Computed values

Al(C2H5)2Cp adsorbed on Al-terminated Ni2Al3(10-11) / optB88-vdW//rev-vdW-DF2 (remark: the same calculation in rev-vdW-DF2 missed its lab check on binding energies; an adsorbate's ring lies on the surface, and has nearly left its metal; some starts fell apart, so it may be short-lived) / free energy of adsorption with harmonic vibrational contributions at 200 °C and 10 Pa: -0.70 eV / free energy of adsorption with harmonic vibrational contributions at 300 °C and 10 Pa: -0.40 eV / free energy of adsorption with harmonic vibrational contributions at 400 °C and 10 Pa: -0.10 eV
elementary step RhCl(PF3)2* + B* ⟶ Rh(PF3)2* + BCl* on B-precovered Rh(111) at 23.5 B per nm², 1.57 nm² cell / rev-vdW-DF2 (remark: this method missed its lab check on clean surfaces' barriers; the layer has a lower arrangement that the search missed; the barrier may be far too high, as the path may not begin at the reactant's lowest pose; the surface itself rearranges; the layer rearranges into a higher form than its reference, and a lower one may exist; the search may have missed a lower arrangement of the layer; the clean surface's value is doubtful; the clean surface's cell may differ in width) / E$_{TS}$(covered) − E$_{TS}$(clean), both relative to the gas phase: -0.13 eV
Ge (Fd-3m), ordered Sn-for-Ge substitution (1 per 8 Ge sites), neutral Ge7Sn cell of symmetry P-43m, in shear on (111) along [11-2], other stresses relaxed / RPBE / true shear stress τ at γ = 1.4%: 0.43 GPa / true shear stress τ at γ = 3.5%: 1.05 GPa / true shear stress τ at γ = 7%: 1.99 GPa / true shear stress τ at γ = 10.5%: 2.80 GPa / true shear stress τ at γ = 14%: 3.47 GPa / true shear stress τ at γ = 17.5%: 3.95 GPa
gas-phase formation of MoO(OH)$_4$ and HCl from MoO(OH)$_3$Cl and H$_2$O by protonolysis / r²SCAN-D4//ωB97X-D3(BJ) (remark: the same calculation in ωB97M-V missed its lab check on activation energies; the saddle lies below the separated products) / Δ‡H at 298 K (singlet PES, referenced to separated reactants): -10.1 kJ mol⁻¹
hydroxylated anatase TiO$_2$(001) surface (4.7 terminal OH/nm²), adsorbed product of the step O-H* + Zr(NMe2)4 → O-Zr(NMe2)3* + HNMe2, coverage 0.78 per nm² / r²SCAN on r²SCAN+rVV10 geometries (remark: the real surface's full reconstruction is left out; the product may have lower forms) / adsorption-induced vacuum level shift ΔE$_{vac}$ (relative to the surface without adsorbate): -1.10 eV
wurtzite Ga$_{0.67}$Sc$_{0.33}$N(0001) film sandwiched between N-terminated VN(111) electrodes under short-circuit conditions, 8 cation planes thick, ordered alloy with zigzag chains of the rarer cation, rock-salt VN strained to fit the film, abrupt single-domain model, at the interface that the polarization points away from / r²SCAN+rVV10 (remark: not checked against measurements; an electrode reconstructed) / surface density of contacts between the film's Sc and the electrode's V: 7.0 per nm² / shortest distance from a film scandium atom to an electrode vanadium atom: 2.95 Å / average Sc–V contact length (Sc in the film, V in the electrode): 3.36 Å
reaction [Bi(C$_4$H$_4$O$_6$)(H$_2$O)$_5$]⁺ ⇌ [Bi(C$_4$H$_3$O$_6$)(H$_2$O)$_3$] + 2 H$_2$O + H⁺ in aqueous solution, ligand, in any protonation state: L-tartrate / r²SCAN-D4/SMD//B3LYP-D4 with no outer waters and a literature proton hydration energy (remark: the same calculation in ωB97M-V/SMD missed its lab check; the method's mean absolute error on like measurements is 4.0 log units) / acidity constant pK_a at 25 °C: -0.3
bare θ-TaN(0001), ending in Ta, surface Ta atom (bonded to 3 N, and to F of the adsorbate; 0.1 Å above the adsorbate-free surface's top heavy atom; one of 5 alike) beside reacted MoF6 (split into F4Mo (on Ta) and 2 × F (on Ta)), coverage 1.12 per nm² / r²SCAN ΔSCF on r²SCAN+rVV10 geometries (remark: its lab check passed, but had no case like this; the surface is metastable, as it has a lower form; other products may be lower) / E$_B$(Ta 4f7/2) − E$_B$(substrate Ta 4f7/2): -0.44 eV / initial-state contribution to the Ta 4f7/2 core-level shift relative to the substrate peak: -0.04 eV / final-state (screening) contribution to the Ta 4f7/2 binding energy shift from the substrate line: -0.40 eV
gas-phase dissociative electron attachment e⁻ + MgCp2(NH3) → MgCp(NH3) + Cp⁻ / r²SCAN-D4//ωB97X-D3(BJ) (remark: not checked against measurements) / thermochemical reaction threshold ΔE(0 K): 1.55 eV
c-BN, cobalt-on-boron substitution (CoB), charge +1, spin 1/2, about Cs symmetry, nucleus: Co with 4 N at 1.74 to 1.75 Å, part of the defect and with the most spin / DFT-HSE06 (remark: transition-metal guests' couplings missed their lab check; the orbital term is left out, and may be large) / ⁵⁹Co isotropic hyperfine parameter a: -70.5 MHz / anisotropic ⁵⁹Co hyperfine parameter b (A∥ = a + 2b): -140 MHz
PtAl$_2$ (Fm-3m), fluorite-type structure, in biaxial tension in (110), equal strains in the plane, free along its normal / RPBE / average biaxial true stress at 0.8% equibiaxial strain: 1.30 GPa / average biaxial true stress at 2% equibiaxial strain: 2.74 GPa / average biaxial true stress at 3% equibiaxial strain: 3.61 GPa
gaseous Sc(vinyl)3, name: trivinylscandium / G0W0@ωB97X-D3(BJ)//ωB97X-D3(BJ) (remark: not checked against measurements) / binding energy of occupied level 1, counted from the highest, with levels of like energy grouped: 9.2 eV / binding energy of occupied level 2, counted from the highest, with levels of like energy grouped: 9.6 eV / binding energy of occupied level 3, counted from the highest, with levels of like energy grouped: 10.0 eV / binding energy of occupied level 4, counted from the highest, with levels of like energy grouped: 10.6 eV / binding energy of occupied level 5, counted from the highest, with levels of like energy grouped: 13.7 eV / binding energy of occupied level 6, counted from the highest, with levels of like energy grouped: 14.0 eV
Mg substituting for Ru in amorphous Ru$_{80}$P$_{20}$, mean over sites / DFT-r2SCAN (remark: not checked against measurements; a learned potential made the glass; other atoms move most in some hops; some hops end in hardly any well; only 2 sites gave a value; sites were chosen for an easy hop of the host's atom) / energy barrier for hopping into an adjacent Ru vacancy: 0.39 eV
W (Im-3m), randomly distributed Ti_W substitutional defects, 3.0 per 100 lattice sites / LDA on PBEsol geometries / DOS at E$_F$: 0.42 states/(eV atom)
zircon-type ZrSiO$_4$, boron-on-oxygen substitution (BO) / DD-RSH-CAM (remark: the carriers may be the host's own; a charge may not be stable; a further charge may be stable) / lower end of the stable charge-state range: -3 e
interstitial oxygen close to the interface of o-HfO$_2$(100) with amorphous SiO$_2$, 0.1 Å into the orthorhombic HfO2 from interface 1, bonded to 4 Hf at charge +1, bonded to 3 Hf at charge -2 / TASK (remark: one site in one model; shallow levels aren't counted; the defect moves or rebonds away from this site; its depth differs with its charge) / stable charge state with the Fermi level at the VBM of orthorhombic HfO$_2$: 1 e / equilibrium defect charge state for E$_F$ at the orthorhombic HfO$_2$ CBM: -2 e
Ti2AlC (P63/mmc), N trapped at a vacancy of Ti, N next to 2 Al and 2 Ti, one Al atom moved from its own site to a site of Ti, including the vacancy's formation, N taken from NH3 with release of H2, removed Ti referred to the pure element / DFT-r2SCAN (remark: not checked against measurements) / solution energy without ZPE correction: 3.91 eV / heat of solution with zero-point correction: 3.47 eV
polar orthorhombic (Pca21) ZrO2 with Ho on 6.25% of the cation sites and compensating vacancies on 1.56% of the O sites, stress-free, one quasi-random Zr30Ho2O63 cell / r²SCAN+rVV10 / Q$_{Bader}$(Ho), mean: 2.20 e / Q$_{Bader}$(Zr), mean: 2.69 e / Q$_{Bader}$(O), mean: -1.35 e
ZrB$_2$ (P6/mmm), (11-20) cleavage, AlB2-type structure, cut between atomic planes 1.58 Å apart, with Zr and B outermost on both sides / DFT-r2SCAN (remark: not checked against measurements) / Griffith work of fracture after relaxation in a 1×1 in-plane cell (both fracture surfaces together): 7.14 J/m^2 / unrelaxed cleavage energy (total for both faces): 7.51 J/m^2 / maximum traction under rigid separation: 56.3 GPa / opening δ at σ$_{max}$: 0.6 Å / ideal work of separation per severed bond (no relaxation): 0.91 eV
single F atom inserted into amorphous Al$_{60}$Ti$_{40}$, in one cell, at the most stable site, with nearby atoms Ti 2.05, Ti 2.05, Ti 2.08, Ti 2.12 Å away, without zero-point energy / PBEsol on rescaled r²SCAN geometries (remark: not checked against measurements; a learned potential made the glass) / ΔE$_{sol}$ per atom from F$_2$(g) at the lowest-energy site: -3.49 eV
amorphous In-Zn oxide (In:Zn = 5:1), O atom (bonded to 4 In at 2.06 to 2.63 Å), defect-free, quenched sample 3 / r²SCAN with semicore states (remark: such values missed their lab check; a learned potential made the glass) / ¹⁷O NMR quadrupolar coupling parameter C_Q: 1.64 MHz
wurtzite GaN, complex of an oxygen-on-nitrogen substitution and the nitrogen vacancy (ON–VN), net spin 0 μB at charge +2 and 1 μB at charge +1, in a metastable form at charge +2 / DD-r²SCAN + one-dimensional multiphonon theory with HSE06 coupling (remark: the pair isn't bound at some charges; from an extrapolated curve; such values missed their lab check badly, and real capture can be far faster) / direct non-radiative multiphonon capture cross-section for electrons at 300 K, defect initially in charge state +2: 2.8e-14 cm²
MgO (Fm-3m), gallium-on-magnesium substitution (GaMg), net spin 1 μB at charge 0 and 0 μB at charge -1 / HISS (remark: one charge is never the lowest (negative U); such barriers missed their lab check, and real ones can be far lower) / classical activation energy for electron capture at charge 0, from the CC diagram: 0.00 eV / Marcus-theory energy barrier to electron capture, initial charge 0: 0.00 eV
amorphous In-Ga-Zn-O (In:Ga:Zn = 2:1:3), Ga atom (bonded to 4 O; 3.93 Å from the defect) at an O vacancy (charge 0; the missing O was bonded to 2 In, 1 Ga and 1 Zn; nearest metals In at 1.7 Å, Zn at 1.9 Å, Ga at 2.1 Å, In at 2.7 Å and Zn at 3.7 Å) / DFT-r2SCAN (remark: such values missed their lab check; a learned potential made the glass; the sign means little, as η is near 1) / C_Q(⁷¹Ga): -13.3 MHz / asymmetry parameter of the nuclear quadrupole interaction: 0.91
gas-phase formation of Al(C$_2$H$_5$)$_3$ and Zn(C$_2$H$_5$)F from Al(C$_2$H$_5$)$_2$F and Zn(C$_2$H$_5$)$_2$ via ligand exchange / ωB97X-D3(BJ) / bond length r(Al–F) (reactant 1, reacting bond): 1.67 Å / Al-F Mayer BO (reacting bond, reactant 1): 1.06 / Hirshfeld partial charge on the Al atom of the first reactant: 0.63 e / second reactant's reacting Zn–C bond length: 1.96 Å / Zn-C Mayer BO (reacting bond, reactant 2): 0.97 / charge on the zinc centre in the second reactant by Hirshfeld partitioning: 0.48 e
α-cristobalite SiO2(101) with 4.9 single silanols per nm², reaction O-As(NMe2)2* + H2O → O-As(NMe2)(OH)* + HNMe2 (co-reactant's ligand exchange; following O-H* + As(NMe2)3 → O-As(NMe2)2* + HNMe2; the grafted As is bonded to one O of the surface), 1.63 nm² cell / HSE06-D3(BJ)//r²SCAN+rVV10 with a ωB97M-V cluster correction (remark: r2SCAN+rVV10 missed its lab check on barriers) / forward barrier from the adsorbed state: 1.18 eV / E(TS) − E(separated reactants): 0.45 eV / activation barrier for the reverse reaction, starting from the adsorbed products: 0.05 eV
the intermediate in the aqueous cleavage of the Al-N bond of Al(OH)2(H2O)-NH2 (a cluster model of AlN) by HBr, 3 further explicit waters, etchant at 1 mol/L, its parts already together, a path on which the metal first binds the new group; at this point: with the bond whole and a new group other than water on the metal / B3LYP-D4/C-PCM / Al(central)–N(leaving) bond length: 1.966 Å / new-bond length d(Al–Br): 2.668 Å / angle of the new bond relative to the bond to the leaving group: 86 degrees
reaction Ni(tmeda)Cl2* → Ni(tmeda)Cl* + Cl* on Al-terminated NiAl(100), tmeda: tetramethylethylenediamine / harmonic transition-state theory on rev-vdW-DF2 (remark: this method missed its lab check on barriers; it probably has a faster way to split) / log10 k$_f$(200 °C) in s⁻¹: 11.6 / log10 k$_f$(300 °C) in s⁻¹: 11.7 / log10 k$_f$(400 °C) in s⁻¹: 11.9 / log10(k$_{rev}$/s⁻¹) at 300 °C, per site at unit coverages: 9.0 / log10 γ at 300 °C, γ = reaction probability per gas-surface collision: 0.0
adsorbate-free Ru(0001), band of the bend of CH bonded to two C and two Ru (mixed with the skeletal bend at CH bonded to two C and two Ru; bend of CH bonded to two C and Ru; the lower in wavenumber of 2 such; one mode per cell) at the reacting site after the step RuCp2 → Ru(C5H5)* + C5H5*, 1.0 nm² cell / r²SCAN+rVV10 (remark: the product may have lower forms) / assigned motion's contribution to the vibrational band: 44 %
amorphous In-Ga-Zn-O (In:Ga:Zn = 3:1:1), In atom (bonded to 6 O at 2.09 to 2.50 Å), defect-free, quenched sample 8 / LAK on r²SCAN geometries (remark: such values missed their lab check, which had only other elements; a learned potential made the glass) / nuclear quadrupole interaction constant C_Q(¹¹⁵In): -238 MHz
bare Cu(100), ordered monolayer of the thiol C6H5F9S (R-SH → RS* + ½ H2, R = 1H,1H,2H,2H-perfluorohexyl), 2.63 molecules per nm², 1 per cell / rev-vdW-DF2 (remark: not checked against measurements) / bare-substrate work function: 4.81 eV
OH⁻-mediated In–P bond scission in the InP model cluster In(OH)$_2$(H$_2$O)-PH$_2$ in water, 6 further explicit waters, etchant at 1 mol/L, hydrolysis / r²SCAN-D4/SMD//B3LYP-D4 (remark: this method missed its lab check; the change with temperature is unreliable; the metal has fewer neighbors than in many solids, so may react far more easily than its film; the metal may hold too few waters; ωB97M-V's barriers on metals are below measured ones) / log10 of the per-bond transition state theory rate in s⁻¹ at 80 °C in 1 M etchant: -1.4